DD-PBE0 on HSE06 geometries gives the (Ti_Si + V_Si) complex in 4H-SiC (4H polytype, charge -2, spin 1, on the hexagonal site of Si and the quasi-cubic site of Si, about Cs symmetry, nucleus: Si with 4 C at 1.83 to 1.91 Å, 1.83 Å from the atom with the most spin, mean of 2 alike, the highest in isotropic coupling's size of 3 such) a net spin on the atom (in its Voronoi cell) of 0.004 electrons.
LAK on r2SCAN geometries gives an In atom (neighbours O at 2.04, 2.06, 2.07 and 2.10 Å; H at 2.30 Å; nearest metal Zn at 3.21 Å; 2.3 Å from the defect) at interstitial H (charge 0; as H on metal; nearest metals Zn at 1.7 Å, In at 2.3 Å, Zn at 2.5 Å, Ga at 2.6 Å and Ga at 3.2 Å) in In-Ga-Zn oxide (amorphous, 1:3:6 metal atomic ratio) (remark: a learned potential made the glass; the structure isn't a minimum in HSE06; this form is never the stable one in HSE06) a net s spin on the atom (in its PAW sphere) of -0.007 electrons, a net p spin on the atom (in its PAW sphere) of -0.009 electrons and a net d spin on the atom (in its PAW sphere) of 0.002 electrons.
DFT (r2SCAN) predicts that a freestanding (111) thin film (t = 0.61 nm) of TiN (space group No. 225) (5 atomic layers, both faces Ti-terminated, 300 K, current along [10-1], by projection on atomic spheres) (remark: magnetic here, unlike the bulk, perhaps spuriously) has a share of the ballistic conductance (layer 1 from the top, Ti) of 37.3 %, a share of the ballistic conductance (layer 2 from the top, N) of 1.4 % and a share of the ballistic conductance (layer 3 from the top, Ti) of 22.5 %.
PBEsol ΔSCF on r2SCAN+rVV10 geometries gives a Cl atom (bonded to 3 Ru of the surface; one of 2 alike) of reacted Si2Cl6 (split into Cl4Si2 (on O and Ru) and 2 × Cl (on Ru)) on (2×2)-O/Ru(0001) (0.25 ML, hcp hollow) (coverage 0.99 per nm²) (remark: its lab check passed, but had no case like this; other products may be lower) a core-level Cl 2p3/2 binding energy (from the Fermi level, calibrated to one measured line) of 198.69 eV.
RPBE//rev-vdW-DF2 predicts that MoOCl2 adsorbed on the Mo(110) surface (remark: the same calculation in rev-vdW-DF2 missed its lab check; some starts fell apart, so it may be short-lived) has an adsorption energy (negative if bound) of -3.32 eV and a formation energy (against Mo(s), HCl(g), H2O(g) and H2(g)) of -2.75 eV.
r2SCAN-D4//ωB97X-D3(BJ) gives gas-phase H2O⁺ formation via e⁻ + GeCl2(OH2) → GeCl2 + H2O⁺ + 2e⁻ (remark: not checked against measurements) a thermochemical threshold energy at 0 K of 12.93 eV.
r2SCAN+rVV10 predicts that a Si dangling bond (backed by three O) near the interface of SiO2 on the polar faces of 4H-SiC (4.6 Å into the amorphous SiO2 from interface 1, the Si face, (0001), of 4H-SiC against SiO2, total charge 0, reaction: Si-H + HF → Si-F + H2) (remark: one path at one site in one model; not checked against measurements) has an energy of the initial state relative to the neutral passivated site alone and HF in the gas of -0.46 eV, an energy of the transition state relative to the neutral passivated site alone and HF in the gas of 1.12 eV, an energy of the final state relative to the neutral passivated site alone and HF in the gas of -1.56 eV and a reaction energy from separated reactants to separated products of -1.50 eV.
transition-state theory on HSE06-D3(BJ)//r2SCAN+rVV10 gives the reaction O-[C6H11]* + HfCl4 → O-HfCl3* + [C6H11]Cl at a full inhibitor layer of 3-hexyne (bound by hexyne + H* → C6H11*; 2.7 per nm²), less one molecule per cell, on amorphous TiO2 with 4.1 OH per nm² (1.46 nm² cell, gas at 10 Pa) (remark: not checked against measurements; from a constrained structure, not a true saddle; one patch of a glass that a learned potential made; the separated products may be too high; with estimated vibrations) a log10 of the net rate per site in s⁻¹, ignoring competing reactions (150 °C) of -16.0, a log10 of the net rate per site in s⁻¹, ignoring competing reactions (250 °C) of -10.4 and a log10 of the net rate per site in s⁻¹, ignoring competing reactions (350 °C) of -6.6.
B3LYP-D4/C-PCM predicts that the first transition state in the aqueous oxidation of the Si-H bond of Si(NH2)3-H (a cluster model of hydrogen-rich nitride or polysilazane) by peracetic acid (3 further explicit waters, etchant at 1 mol/L, multistep oxidation; at this point: Si-O forms) (remark: the vibrations don't confirm a saddle) has a Si-H distance (bond to the leaving group) of 1.483 Å, a Si-O distance (forming bond) of 2.071 Å and an angle between the forming bond and the bond to the leaving group of 74 degrees.
PBEsol ΔSCF on r2SCAN+rVV10 geometries gives a C atom (bonded to 2 N, and to Si of the surface) of intact adsorbed 1,3-dimethylimidazol-2-ylidene on Si0.5Ge0.5(100)-(2×1):H with one H per dimer atom (coverage 0.82 per nm²) (remark: one random arrangement of the alloy; at best metastable, as a reacted form is lower; a bond of the surface opens; less sure, as electrons probably drifted into a level that the hole pulls down) a core-level C 1s binding energy (from the vacuum level of the adsorbate-free surface, calibrated to one measured line) of 291.73 eV.
LAK + Boltzmann transport with a constant mean free path gives Ni2TiIn (space group No. 225) (r2SCAN structure) (remark: the same calculation in r2SCAN missed its lab check; the lattice has imaginary phonons at 295 K in one or more functionals; the mean Hall coefficient's sign depends on the scattering that is assumed) an ordinary weak-field Hall coefficient at 295 K (negative if electron-like) of -0.038 ×10⁻¹⁰ m³/C.
RPBE//rev-vdW-DF2 gives the reaction WOF4(g) + 4 SiH3CH3(g) → WSi2(s) + 2 SiF2(g) + CO(g) + 15/2 H2(g) + 3 CH3(g) (remark: this method missed its lab check, putting depositions too far uphill) an electronic reaction energy of 7.92 eV, a reaction free energy with each gas at 1 bar (200 °C) of 1.87 eV, a reaction free energy with each gas at 1 bar (300 °C) of 0.80 eV and a reaction free energy with each gas at 1 bar (400 °C) of -0.28 eV.